Calculated properties

* N on O's site in amorphous InGaZnO4 of low density (5.53 g/cm³), at an O site originally bonded to Ga at 1.88 Å, Zn at 1.99 Å, Ga at 2.02 Å, In at 2.31 Å: r2SCAN (remark: a learned potential made the glass; not checked against measurements, and a related check on crystals missed; the RPA puts such levels lower in energy; one site in one model) (+/−) CTL below the CBM 0.68 eV